DFT results

formula & space group & theory & shear modulus [GPa] & Young's modulus [GPa] \\
\hline
WBi7Si8O28 & P1 & r²SCAN & 46 & 119 \\
ordered Hg0.25Zn0.75Te & I-42m & r²SCAN+rVV10 & 22 & 57 \\
Y2Ge2O7 (yttrium digermanate) & P21/m & r²SCAN & 53 & 135 \\
Zr2GeAsTe2 & P-4m2 & PBEsol & 57 & 144 \\
NaCeMo2O8 (sodium cerium double molybdate) & I-4 & r²SCAN+U & 33 & 86 \\
NdGaGe2O7 & P21/c & r²SCAN+rVV10 & 63 & 166 \\
CuSrBaSi & Amm2 & r²SCAN & 16 & 40 \\
Zr4ScN6 & C2/m & r²SCAN & 141 & 345 \\